DFT-r2SCAN predicts that KIn2F7 (space group No. 71) has a per-atom electron population of the occupied K(3p) states of 6.0, a barycentre of the filled part of the K 3p band referenced to the valence band edge Ev of -9.34 eV, a per-atom electron population of the occupied In(5s) states of 0.4, a barycentre of the filled part of the In 5s band referenced to the valence band edge Ev of -4.40 eV, a per-atom electron population of the occupied In(5p) states of 0.5 and a barycentre of the filled part of the In 5p band referenced to the valence band edge Ev of -2.68 eV. DFT-r2SCAN predicts that TbCuAs2 (space group P4/nmm) has a per-atom electron population of the occupied Tb(5d) states of 2.2, a per-atom electron population of the occupied Cu(3d) states of 9.7, a DOS-weighted average of E − EF over occupied Cu 3d states of -3.03 eV, a per-atom electron population of the occupied As(4s) states of 1.6, a DOS-weighted average of E − EF over occupied As 4s states of -11.08 eV and a per-atom electron population of the occupied As(4p) states of 3.7. DFT-r2SCAN predicts that TiBiSb (space group No. 46) has a per-atom electron population of the occupied Ti(3d) states of 3.0, a DOS-weighted average of E − EF over occupied Ti 3d states of -1.65 eV, a per-atom electron population of the occupied Bi(6s) states of 1.8, a DOS-weighted average of E − EF over occupied Bi 6s states of -11.35 eV, a per-atom electron population of the occupied Bi(6p) states of 3.3 and a DOS-weighted average of E − EF over occupied Bi 6p states of -3.27 eV. DFT-r2SCAN predicts that La4IrGe3 (space group No. 25) has a per-atom electron population of the occupied La(5d) states of 2.1, a DOS-weighted average of E − EF over occupied La 5d states of -1.96 eV, a per-atom electron population of the occupied La(4f) states of 0.2, a DOS-weighted average of E − EF over occupied La 4f states of -1.58 eV, a per-atom electron population of the occupied Ir(5d) states of 8.0 and a DOS-weighted average of E − EF over occupied Ir 5d states of -2.48 eV. DFT-r2SCAN gives Y2AgIn3 (space group Fmmm) a per-atom electron population of the occupied In(5p) states of 2.3 and a DOS-weighted average of E − EF over occupied In 5p states of -2.64 eV. r2SCAN+rVV10 gives Rb2CeSnS4 (space group P2/m) a per-atom electron population of the occupied Rb(4p) states of 6.0, a barycentre of the filled part of the Rb 4p band referenced to the valence band edge Ev of -11.22 eV, a per-atom electron population of the occupied Ce(5d) states of 2.1, a per-atom electron population of the occupied Ce(4f) states of 1.0, a barycentre of the filled part of the Ce 4f band referenced to the valence band edge Ev of -1.38 eV and a per-atom electron population of the occupied Sn(5s) states of 1.8. DFT-r2SCAN gives Co2Sb3 (space group R-3c) a per-atom electron population of the occupied Co(3d) states of 8.1, a DOS-weighted average of E − EF over occupied Co 3d states of -1.83 eV, a per-atom electron population of the occupied Sb(5s) states of 1.7, a DOS-weighted average of E − EF over occupied Sb 5s states of -9.61 eV, a per-atom electron population of the occupied Sb(5p) states of 3.3 and a DOS-weighted average of E − EF over occupied Sb 5p states of -3.53 eV. DFT-r2SCAN gives Ba2MoO5 (space group No. 1) a per-atom electron population of the occupied Ba(5p) states of 5.9, a barycentre of the filled part of the Ba 5p band referenced to the valence band edge Ev of -10.83 eV, a per-atom electron population of the occupied Mo(4d) states of 3.5, a barycentre of the filled part of the Mo 4d band referenced to the valence band edge Ev of -5.22 eV, a per-atom electron population of the occupied O(2p) states of 5.0 and a barycentre of the filled part of the O 2p band referenced to the valence band edge Ev of -2.93 eV. DFT-r2SCAN gives MnPdP (space group No. 189) a per-atom electron population of the occupied Mn(3d) states of 5.7, a DOS-weighted average of E − EF over occupied Mn 3d states of -2.81 eV, a per-atom electron population of the occupied Pd(4d) states of 9.2, a DOS-weighted average of E − EF over occupied Pd 4d states of -3.51 eV, a per-atom electron population of the occupied P(3p) states of 3.8 and a DOS-weighted average of E − EF over occupied P 3p states of -4.91 eV. DFT-r2SCAN predicts that CrRuAs (space group No. 62) has a per-atom electron population of the occupied Cr(3d) states of 5.0, a DOS-weighted average of E − EF over occupied Cr 3d states of -2.16 eV, a per-atom electron population of the occupied Ru(4d) states of 7.4, a DOS-weighted average of E − EF over occupied Ru 4d states of -2.87 eV, a per-atom electron population of the occupied As(4s) states of 1.5 and a DOS-weighted average of E − EF over occupied As 4s states of -12.66 eV. DFT-r2SCAN predicts that Pd2TaIn (space group No. 123) has a per-atom electron population of the occupied In(5p) states of 2.2 and a DOS-weighted average of E − EF over occupied In 5p states of -4.15 eV. DFT-r2SCAN gives Zr4In2N (space group No. 141) a per-atom electron population of the occupied Zr(4d) states of 2.9, a DOS-weighted average of E − EF over occupied Zr 4d states of -1.98 eV, a per-atom electron population of the occupied In(5s) states of 1.1, a DOS-weighted average of E − EF over occupied In 5s states of -6.20 eV, a per-atom electron population of the occupied In(5p) states of 2.3 and a DOS-weighted average of E − EF over occupied In 5p states of -2.40 eV. r2SCAN+rVV10 predicts that C8H18Cd2Cl4N2O6 (space group P21/c) has a per-atom electron population of the occupied C(2p) states of 2.6, a barycentre of the filled part of the C 2p band referenced to the valence band edge Ev of -5.44 eV, a per-atom electron population of the occupied O(2p) states of 4.9, a barycentre of the filled part of the O 2p band referenced to the valence band edge Ev of -3.34 eV, a per-atom electron population of the occupied Cl(3p) states of 5.7 and a barycentre of the filled part of the Cl 3p band referenced to the valence band edge Ev of -1.24 eV. DFT-r2SCAN gives La2Cu2In (space group No. 65) a per-atom electron population of the occupied La(5d) states of 2.3, a DOS-weighted average of E − EF over occupied La 5d states of -1.99 eV, a per-atom electron population of the occupied La(4f) states of 0.2, a DOS-weighted average of E − EF over occupied La 4f states of -1.44 eV, a per-atom electron population of the occupied Cu(3d) states of 9.7 and a DOS-weighted average of E − EF over occupied Cu 3d states of -3.24 eV. r2SCAN+U predicts that Ba9Ca3La4Fe8O30 (space group No. 1) has a per-atom electron population of the occupied Fe(3d) states of 5.8, a barycentre of the filled part of the Fe 3d band referenced to the valence band edge Ev of -5.02 eV, a per-atom electron population of the occupied O(2p) states of 5.2 and a barycentre of the filled part of the O 2p band referenced to the valence band edge Ev of -2.06 eV. DFT-r2SCAN gives SrTiIr (space group No. 129) a per-atom electron population of the occupied Ti(3d) states of 2.8, a DOS-weighted average of E − EF over occupied Ti 3d states of -2.59 eV, a per-atom electron population of the occupied Ir(5d) states of 8.2 and a DOS-weighted average of E − EF over occupied Ir 5d states of -3.11 eV. DFT-r2SCAN gives CaPtGa2 (space group No. 63) a per-atom electron population of the occupied Pt(5d) states of 9.0, a DOS-weighted average of E − EF over occupied Pt 5d states of -3.67 eV, a per-atom electron population of the occupied Ga(4s) states of 1.3, a DOS-weighted average of E − EF over occupied Ga 4s states of -6.43 eV, a per-atom electron population of the occupied Ga(4p) states of 2.4 and a DOS-weighted average of E − EF over occupied Ga 4p states of -3.04 eV. r2SCAN+rVV10 predicts that RbLiLa2Te4 (space group No. 63) has a per-atom electron population of the occupied Rb(4p) states of 6.0, a barycentre of the filled part of the Rb 4p band referenced to the valence band edge Ev of -10.54 eV, a per-atom electron population of the occupied La(5d) states of 1.8, a per-atom electron population of the occupied La(4f) states of 0.2, a barycentre of the filled part of the La 4f band referenced to the valence band edge Ev of -0.77 eV and a per-atom electron population of the occupied Te(5s) states of 1.7. r2SCAN+rVV10 gives Cs2KUSe4 (space group No. 10) a per-atom electron population of the occupied Cs(5p) states of 6.0, a barycentre of the filled part of the Cs 5p band referenced to the valence band edge Ev of -8.49 eV, a per-atom electron population of the occupied K(3p) states of 6.0, a barycentre of the filled part of the K 3p band referenced to the valence band edge Ev of -12.82 eV, a per-atom electron population of the occupied U(6d) states of 2.6 and a per-atom electron population of the occupied U(5f) states of 2.8. r2SCAN+U gives Sr3FeRhO7 (space group No. 107) a per-atom electron population of the occupied Fe(3d) states of 5.6, a DOS-weighted average of E − EF over occupied Fe 3d states of -6.05 eV, a per-atom electron population of the occupied Rh(4d) states of 6.8, a DOS-weighted average of E − EF over occupied Rh 4d states of -4.17 eV, a per-atom electron population of the occupied O(2p) states of 5.1 and a DOS-weighted average of E − EF over occupied O 2p states of -2.85 eV. DFT-r2SCAN gives SmMgPd (space group No. 189) a per-atom electron population of the occupied Sm(5d) states of 2.3, a DOS-weighted average of E − EF over occupied Sm 5d states of -2.00 eV, a per-atom electron population of the occupied Pd(4d) states of 9.4 and a DOS-weighted average of E − EF over occupied Pd 4d states of -3.42 eV. DFT-r2SCAN gives Sc6As5S (space group No. 12) a per-atom electron population of the occupied S(3p) states of 4.8 and a DOS-weighted average of E − EF over occupied S 3p states of -4.88 eV. DFT-r2SCAN predicts that La4PtCu3 (space group No. 25) has a per-atom electron population of the occupied Cu(3d) states of 9.7 and a DOS-weighted average of E − EF over occupied Cu 3d states of -3.19 eV. DFT-r2SCAN gives GaP (space group P42/mnm) a per-atom electron population of the occupied Ga(4s) states of 1.0, a barycentre of the filled part of the Ga 4s band referenced to the valence band edge Ev of -7.15 eV, a per-atom electron population of the occupied Ga(4p) states of 1.8, a per-atom electron population of the occupied P(3p) states of 3.7 and a barycentre of the filled part of the P 3p band referenced to the valence band edge Ev of -3.01 eV.